compound  symmetry  system  theory  remark  energy of formation [eV]
In4Al2As5Sb  Cm  neutral As vacancy (site 4 of 5), 36-atom cell, from the pure elements  r²SCAN  doubtful  3.0
ScInN2  R-3m  neutral N vacancy, under +2% of biaxial strain in the (0001) plane ({111} on the underlying cubic axes), 28-atom cell, from the pure elements  GGA-PBEsol  doubtful: it includes the strain energy of another functional's geometry  2.7
InGa$_{3}$S$_{4}$  P3m1, no. 156  neutral vacant indium site (Va$_\text{In}$), 32-atom cell, from the pure elements  PET-OMat-S+D3(BJ) (machine-learned potential)  -  3.2
HfTiC$_{2}$  R-3m, no. 166  neutral vacant carbon site (Va$_\text{C}$), 28-atom cell, from the pure elements  GGA-PBEsol  doubtful: it includes the strain energy of another functional's geometry  1.0
In4PSb3  Pmm2  neutral Sb vacancy (site 2 of 2), 32-atom cell, from the pure elements  GGA-PBEsol  doubtful  2.2
InAlN$_{2}$  Pmn2$_{1}$, no. 31  neutral hydrogen in an interstitial position (H$_\text{i}$), 32-atom cell, from the pure elements  LDA  doubtful: it includes the strain energy of another functional's geometry  1.2
4H-SiC  P63mc  neutral O interstitial, under -0.75% of biaxial strain in the (0001) plane, 32-atom cell, C-rich  r²SCAN  doubtful: it includes the strain energy of another functional's geometry  1.0
alpha-TiAu  -  neutral boron in an interstitial position (B$_\text{i}$), 32-atom cell, Au-rich  PET-OMAD-S (machine-learned potential)  -  1.3
HfCo2  Fd-3m  neutral Co-on-Hf antisite, 24-atom cell, Hf-rich  GGA-PBEsol  -  1.8
AlCu  P4/mmm, no. 123  neutral vacant copper site (Va$_\text{Cu}$), under +1.5% of biaxial strain in the (001) plane, 32-atom cell, Cu-rich  GGA-PBE  doubtful: it includes the strain energy of another functional's geometry  0.1
InGa$_{4}$As$_{5}$  Cm, no. 8  neutral vacant arsenic site (Va$_\text{As}$) (site 2 of 5), 30-atom cell, from the pure elements  GGA-PBE  doubtful  3.0
NbO (niobium(II) oxide)  Pm-3m, no. 221  neutral vacant niobium site (Va$_\text{Nb}$), 24-atom cell, O-rich  GGA-PBE  doubtful: it includes the strain energy of another functional's geometry  -2.6
CuAu-ordered Ga$_{2}$PAs  -  neutral phosphorus-on-gallium antisite defect (P$_\text{Ga}$), under +1% of biaxial strain in the (001) plane, 32-atom cell, from the pure elements  GGA-PBE  -  2.4
pyrite-type palladium diselenide  -  neutral vacant selenium site (Va$_\text{Se}$), 24-atom cell, Pd-rich  GGA-PBEsol  -  0.7
Mg2TiSiO6  R3  neutral Mg-on-Ti antisite, 40-atom cell, from the pure elements  SevenNet-l3i5 (machine-learned potential)  -  5.5
HfGeO$_{4}$ (hafnium germanate)  I4$_{1}$/a, no. 88  neutral vacant germanium site (Va$_\text{Ge}$), 24-atom cell, from the pure elements  GGA-PBEsol  -  11.3
C15 CaAl$_{2}$  Fd-3m, no. 227  neutral vacant aluminum site (Va$_\text{Al}$), 24-atom cell, Ca-rich  PBE+D3(BJ)  doubtful: it includes the strain energy of another functional's geometry  1.1
Li$_{2}$NbBiO$_{6}$  R3, no. 146  neutral vacant bismuth site (Va$_\text{Bi}$), 40-atom cell, from the pure elements  GGA-PBEsol  -  8.6
TaAsBr  -  neutral Br vacancy in a sheet, 36-atom cell, from the pure elements  PET-OMat-S (machine-learned potential)  -  2.0
Heusler TiRu2Al  Fm-3m  neutral Ti-on-Ru antisite, 32-atom cell, from the pure elements  AM05  doubtful: it includes the strain energy of another functional's geometry  0.6
MoSSe  P-6m2  neutral S-on-Mo antisite (next to 6 Se), 24-atom cell, from the pure elements  PBE+D3(BJ)  -  5.0
Nb$_{2}$CN  Pmm2, no. 25  neutral carbon-on-nitrogen antisite defect (C$_\text{N}$), 32-atom cell, from the pure elements  AM05  doubtful: it includes the strain energy of another functional's geometry  2.7
Ga$_{3}$Al$_{3}$N$_{5}$P  P3m1, no. 156  neutral interstitial aluminum (Al$_\text{i}$), 36-atom cell, from the pure elements  r²SCAN  -  3.8
In$_{3}$Al$_{2}$P$_{5}$  Cm, no. 8  neutral oxygen in an interstitial position (O$_\text{i}$), 30-atom cell, from the pure elements  PBE+D3  doubtful: it includes the strain energy of another functional's geometry  -2.3